Calculated properties

Calculations on S on As's site next to interstitial H in zinc-blende GaAs (F-43m) (charge +1, spin 1/2, about C3v symmetry, nucleus: Ga with 4 As at 2.44 to 2.45 Å, 5.86 Å from the atom with the most spin, mean of 3 alike) with PBEsol on HSE06 geometries (remark: this charge is never the stable one; the isotropic part lacks core polarization) yield an isotropic ⁶⁹Ga hyperfine coupling a of 27.4 MHz and an axial ⁶⁹Ga hyperfine coupling b (A∥ = a + 2b) of 1.35 MHz. With ωB97M-V/SMD//B3LYP-D4, we obtain for the aqueous cleavage of the Si-N bond of SiF3-NHCH3 (a cluster model of SiCN) by HF (3 further explicit waters, etchant at 1 mol/L, associative path) (remark: this method missed its lab check) an electronic energy of the third intermediate relative to the separated reactants (adduct) of -162.5 kJ/mol, an electronic energy of the fourth transition state relative to the separated reactants (Si-N breaks and 3 H transfers) of -77.8 kJ/mol and an electronic energy of the product complex relative to the separated reactants of -175.6 kJ/mol. With r2SCAN, we obtain for Mo in an interstitial position (Mo_i) in iridium monosilicide (Pnma) (remark: not checked against measurements) a solution energy (against bulk Mo) of 3.18 eV. With r2SCAN, we obtain for a complex of a B-on-Si substitution and a vanadium-on-Si substitution in 4H-silicon carbide (in its lowest form at each charge) (remark: not checked against measurements) a lowest principal value of the elastic dipole (positive if it expands the crystal) (charge -1, Fermi level at the valence band top) of -5.3 eV, a middle principal value of the elastic dipole (positive if it expands the crystal) (charge -1, Fermi level at the valence band top) of -4.0 eV and a highest principal value of the elastic dipole (positive if it expands the crystal) (charge -1, Fermi level at the valence band top) of -2.0 eV. With harmonic transition-state theory on RPBE//rev-vdW-DF2, we obtain for the reaction Si3H8* → SiH3SiHSiH3* + H* on Ru/Si-terminated CsCl-type RuSi(110) with 3.1 PF3 per nm² preadsorbed (0.97 nm² cell) (remark: an adsorbate has partly split; an adsorbed state may be short-lived) a log10 of the backward rate constant in s⁻¹ (300 °C, per site at unit coverages) of 8.5. Calculations on the Ti–Zn complex (Ti_Al–Zn_Al) in wurtzite aluminum nitride (P63mc) (charge 0, atom: N with 1 Ti at 1.87 Å, 2 Al at 1.88 Å and 1 Zn at 2.07 Å, 1.9 Å from the defect) with r2SCAN ΔSCF (remark: such values missed their lab check) yield a core-level N 1s binding-energy shift (relative to the perfect crystal) of -0.04 eV, an initial-state part of the N 1s shift (relative to the perfect crystal) of 0.41 eV and a final-state (screening) part of the N 1s shift (relative to the perfect crystal) of -0.45 eV. With rev-vdW-DF2, we obtain for the reaction Zr(N(CH3)2)4* → Zr(N(CH3)2)3* + N(CH3)2* on Al-terminated D023-ZrAl3(110) (remark: this method puts whole depositions too far uphill) a reaction energy (each species adsorbed separately) of -1.14 eV. Calculations on an O atom (bonded to 3 Al at 1.80 to 2.09 Å; 3.9 Å from the defect's centre; 2.7 Å into the amorphous Al2O3 from the interface) at interstitial H (charge +1; 0.1 Å into the amorphous Al2O3 from the interface) in a stack of amorphous Al2O3 on amorphous SiO2 with r2SCAN ΔSCF on HSE06 geometries (remark: atoms' shifts narrowly missed their lab check; one small model of the interface; includes a wider rearrangement of the stack) yield a core-level O 1s binding-energy shift (relative to the same atom without the defect) of 1.34 eV. With HSE06 on r2SCAN geometries, we obtain for 4H-SiC (P63mc) doped with vanadium to 1.3×10²¹ cm⁻³ (2.78% of the carbon sites) (periodic array of neutral dopants, site beside 4 Si (hexagonal), at the undoped r2SCAN lattice, site symmetry m, no spin-orbit coupling) (remark: not checked against measurements; another form is close in energy, and other methods may prefer it) a mean energy of the second-lowest minority-spin V d level in the conduction band (above the valence band edge) of 5.13 eV, a bottom of the second-lowest minority-spin V d level in the conduction band (above the valence band edge) of 4.93 eV, a top of the second-lowest minority-spin V d level in the conduction band (above the valence band edge) of 5.47 eV, a filling of the second-lowest minority-spin V d level in the conduction band of 0.0 % and a share on V of the second-lowest minority-spin V d level in the conduction band of 45 %. With r2SCAN+rVV10, we obtain for a single Co adatom at an A step (with a square microfacet) of Re(0001) (remark: this method missed its lab check on metal adatoms; functionals disagree on its spin) an adsorption energy at the step's foot, from the free atom (negative if bound) of -5.113 eV. Calculations on Ni in an interstitial position (Ni_i) in bixbyite indium oxide (Ia-3) (in the lowest form on its migration path) with PBEsol (remark: the supercell may bias an open shell's anisotropy; not checked against measurements) yield a lowest principal value of the elastic dipole (positive if it expands the crystal) (charge +2, Fermi level at the valence band top) of 5.8 eV, a middle principal value of the elastic dipole (positive if it expands the crystal) (charge +2, Fermi level at the valence band top) of 5.8 eV and a highest principal value of the elastic dipole (positive if it expands the crystal) (charge +2, Fermi level at the valence band top) of 9.1 eV. Calculations on one impact of a neutral 25 eV Kr atom on Si(100)-(2×1) with H-saturated dimers (1 H on each dimer Si) (incident along the normal, on a line that passes 1.92 Å from Si 1.2 Å below the top and 0.14 Å from Si 2.5 Å below the top, slab at 0 K) with PBEsol on r2SCAN geometries (remark: not checked against measurements; the slab is thin for this impact; not converged with the k-mesh; a longer run might end differently; one trajectory, not a mean) yield a lasting energy change (of the relaxed slab holding the Kr and whatever left it, at rest, over the untouched slab and the free projectile) of 8.64 eV. With PBEsol on r2SCAN geometries, we obtain for In on B's site in ZrB2 (P6/mmm) (rich limits set by the pure elements or spontaneous vacancies, ignoring other compounds) (remark: not checked against measurements; may not be converged with the cell's size) a solution energy (Zr-rich, In from bulk In) of 4.98 eV and a solution energy (B-rich, In from bulk In) of 6.60 eV. With PBEsol on HSE06 geometries, we obtain for Ga on Al's site next to Y on Al's site in alpha-Al2O3 (R-3c) (charge +1, spin 1/2, about C1 symmetry, nucleus: Al with 6 O at 1.84 to 1.98 Å, 1.87 Å from the atom with the most spin) a quadrupole coupling eQVzz/h of ²⁷Al of -2.78 MHz and a net spin on the atom (in its Voronoi cell) of -0.004 electrons. Calculations on the aqueous cleavage of the Si-Si bond of SiF3-SiH3 (a cluster model of silicon) by HF with H3O⁺ (3 further explicit waters, etchant at 1 mol/L, its parts already together, associative path) with DLPNO-CCSD(T)/CBS//B3LYP-D4 plus ωB97M-V/SMD solvation (remark: this method missed its lab check) yield a Gibbs energy of the reactant complex relative to the separated reactants (25 °C) of 33.1 kJ/mol, a Gibbs energy of the first transition state relative to the separated reactants (Si-F forms and H transfer, 25 °C) of 45.3 kJ/mol, a Gibbs energy of the intermediate relative to the separated reactants (adduct, 25 °C) of 43.1 kJ/mol, a Gibbs energy of the second transition state relative to the separated reactants (Si-Si breaks and H transfer, 25 °C) of 143.9 kJ/mol and a Gibbs energy of the product complex relative to the separated reactants (25 °C) of -85.1 kJ/mol. With binary-encounter-Bethe (BEB) theory on G0W0 levels//ωB97X-D3(BJ), we obtain for gaseous Ga(iPr)3 (name: triisopropylgallium) (remark: not checked against measurements) a total electron-impact ionization cross section at 10 eV of 0.475 Å², a total electron-impact ionization cross section at 12 eV of 1.19 Å², a total electron-impact ionization cross section at 15 eV of 4.43 Å², a total electron-impact ionization cross section at 20 eV of 11.5 Å², a total electron-impact ionization cross section at 30 eV of 21.5 Å² and a total electron-impact ionization cross section at 50 eV of 29.2 Å². With r2SCAN+rVV10 on rev-vdW-DF2 geometries, we obtain for an ordered monolayer of the alkyne C12H5F17 (R-C≡CH → RCC* + ½ H2, R = 1H,1H,2H,2H-perfluorodecyl) on unfunctionalized TiN(100) (3.74 molecules per nm², 2 per cell) (remark: not checked against measurements) a reaction energy per molecule (from the uncoated surface and the gas, negative if favourable) of -1.27 eV and a work function of the uncoated surface of 2.78 eV. Calculations on the second transition state in the aqueous acid hydrolysis of the Si-O bond of Si(OH)3-OSi(OH)2F (a cluster model of SiO2) by H3O⁺ (3 further explicit waters, etchant at 1 mol/L, associative path; at this point: 2 H transfers) with ωB97M-V/SMD//B3LYP-D4 yield a Si-O Wiberg bond order (bond to the leaving group) of 0.45, an intrinsic atomic orbital charge on the central Si of 1.89 e and an intrinsic atomic orbital charge on the leaving O of -0.92 e. Calculations on the Mn_Co-O_i pair in cobalt (Fm-3m) (108-site supercell) with PBEsol on rescaled r2SCAN geometries (remark: not checked against measurements; the functionals find different magnetic states; only an order of magnitude, with no vibrational entropy) yield a log10 of the equilibrium pairing constant (the pairs' concentration over the product of the lone atoms', all per host atom, in dilute solution at 100 °C) of 4.8 and a log10 of the equilibrium pairing constant (the pairs' concentration over the product of the lone atoms', all per host atom, in dilute solution at 400 °C) of 3.0. With r2SCAN on HSE06 geometries, we obtain for a Ru-on-Ga substitution (Ru_Ga) in hexagonal gallium nitride (charge 0, spin 1/2, about Cs symmetry, nucleus: Ga with 4 N at 1.95 to 1.96 Å, 3.24 Å from the atom with the most spin, mean of 2 alike) a quadrupole coupling eQVzz/h of ⁶⁹Ga of 4.57 MHz and a net spin on the atom (in its Voronoi cell) of 0.005 electrons. Calculations on the reaction Si-H + HCl → Si-Cl + H2 of one molecule with one Si-H bond in hydrogenated amorphous SiCN with 21 atomic percent hydrogen (simulated as Si46N32C26H28) (at one 1.5 Å bond picked as typical, with the attacked Si bonded to H at 1.50, C at 1.78, C at 1.82 and C at 1.97 Å, and the leaving H to 1 Si) with PBE0-D3(BJ) on r2SCAN+rVV10 geometries (remark: barely checked against measurements; the glass is a bond-switching model; other bonds change too; this glass's gap and easiest reactions may be those of defects; probably about 0.2 eV too low, to judge by coupled cluster on molecules) yield a transition-state energy (relative to the free gas and the empty glass) of 0.92 eV and an activation barrier (from the molecule's lowest state beside the bond) of 1.49 eV. With PBEsol ΔSCF on r2SCAN+rVV10 geometries, we obtain for a surface Ta atom (bonded to 5 N, and to Sn of the adsorbate; 0.7 Å below the adsorbate-free surface's top heavy atom) beside reacted Sn(NMe2)4 (split into C6H18N3Sn (on Ta) and C2H6N (on Ta)) on distorted cubic TaN(100) without adsorbates (coverage 0.65 per nm²) (remark: its lab check passed, but had no case like this; the thin slab distorts; the surface is metastable, as it has a lower form; the slab is probably too thin, so it may be 0.4 eV off; other products may be lower) a core-level Ta 4f7/2 binding-energy shift (relative to the substrate's own line) of -0.28 eV. With PBEsol, we obtain for a lone Al atom adsorbed on Ru(0001) with both in-plane lattice constants expanded by 3% (remark: not checked against measurements) a hopping diffusion barrier in the easiest direction of 0.224 eV. Calculations on the fcc Rh(111) / 7 atomic planes of N-terminated rock-salt TaN(111) / fcc Rh(111) junction (listed from the bottom up, matched at 4:3:4 surface cells, strained by up to 0.1%, each crystal's close-packed rows turned from the last one's by 30° then 30°, the two leads aligned) with r2SCAN (remark: an idealized interface; a layer is distorted or partly rebuilt) yield a net Bader charge per area of the lower Rh of -5.1 e/nm², a net Bader charge per area of the TaN of 10.1 e/nm² and a net Bader charge per area of the upper Rh of -5.1 e/nm². With HISS, we obtain for N on O's site next to Ta on Hf's site in monoclinic HfO2 (P21/c) (on the O site with 4 Hf neighbours at a mean 2.20 Å, net spin 1 μB at charge -1 and 2 μB at charge -2) (remark: the pair isn't bound at some charges; the host also self-traps holes; such values missed their lab check) an emission width at 0 K (hole capture at charge -2) of 0.56 eV. Calculations on an extra Re atom in amorphous Ti38B25N37 (relaxed from the largest voids, mean over sites) with PBEsol on r2SCAN geometries (remark: not checked against measurements; a learned potential made the glass) yield a solution energy (against bulk Re) of 0.51 eV. Calculations on gaseous Si(NiPr2) (name: (diisopropylamido)silicon) with CCSD(T)//ωB97X-D3(BJ) (remark: not checked against measurements; a ground state's spin is unsure; more diffuse functions might bind the anion more) yield an adiabatic electron affinity of 0.13 eV and an anion vertical detachment energy of 0.21 eV. Calculations on an O atom (bonded to 1 In and 3 Zn; 3.80 Å from the defect) at interstitial H (charge -1; as a hydroxyl; nearest metals Zn at 2.5 Å, In at 2.5 Å, In at 2.7 Å, In at 2.8 Å and In at 3.0 Å) in amorphous 4:1:1 indium-gallium-zinc oxide with LAK on r2SCAN geometries (remark: such values missed their lab check; a learned potential made the glass; metals trap two of the electrons, and in HSE06 such forms are almost never as stable as charge +1; includes a lasting rearrangement of the glass) yield a quadrupole coupling C_Q of ¹⁷O of -2.15 MHz. With rev-vdW-DF2, we obtain for H2O on Ir(211) in the presence of preadsorbed EtCp (1.6 ligands/nm²) (1.82 nm² cell) (remark: this method missed its lab check on clean surfaces) an adsorption energy (negative if bound) of -0.63 eV. With r2SCAN, we obtain for O_i defect in amorphous In-Ga oxide, cation ratio In:Ga = 1:5 (at a site where it rests at charge 0 as a peroxide ion, with O bonded to Ga at 2.00 Å, Ga at 2.09 Å, and O bonded to Ga at 1.87 Å, Ga at 1.99 Å) (remark: a learned potential made the glass; not checked against measurements, and a related check on crystals missed; a single hole may be bound too weakly; one site in one model; includes a lasting rearrangement of the glass) a transition level below conduction band (0/-1) of 0.81 eV and a transition level above valence band (0/-1) of 1.28 eV. Calculations on an O atom (bonded to 1 In and 2 Ga; 3.02 Å from the defect) at interstitial H (charge +1; as a hydroxyl; nearest metals Zn at 2.3 Å, Zn at 2.5 Å, Zn at 2.8 Å, Ga at 3.1 Å and Zn at 3.1 Å) in amorphous 3:1:2 indium-gallium-zinc oxide with LAK on r2SCAN geometries (remark: such values missed their lab check; a learned potential made the glass) yield a quadrupole coupling C_Q of ¹⁷O of 4.92 MHz. Calculations on diffusion of the pair of substitutional Sb and a vacancy on Si sites along the (112)[1-10] symmetric tilt grain boundary in C11b MoSi2 with r2SCAN (remark: not checked against measurements) yield a migration barrier (along [1-10]) of 2.97 eV, a migration barrier (along [11-1]) of 4.20 eV, a migration barrier in the easiest direction minus the bulk's of 2.00 eV and a migration barrier in the easiest direction minus the bulk's, plus the segregation energy of -1.16 eV.